Crystal  Method  Remark  Result
Cu3Co–a-SiO2 interface  DFT-r2SCAN  a learned potential made the glass  effective work function (EWF) 4.135 eV; workfunction of the detached gate metal 4.316 eV; unrelaxed work of separation 0.529 J/m2
Ba3Rh–a-Al2O3 interface  DFT-r2SCAN  a learned potential made the glass; this method failed a lab check: effective work function on HfO₂  effective work function (EWF) 3.216 eV
Nb3La–a-ZrO2 interface  DFT-r2SCAN  a learned potential made the glass; this method failed a lab check: effective work function on HfO₂  effective work function (EWF) 3.577 eV
CoV–a-HfSiO4 interface  DFT-r2SCAN  a learned potential made the glass; this method failed a lab check: effective work function on HfO₂  effective work function (EWF) 4.158 eV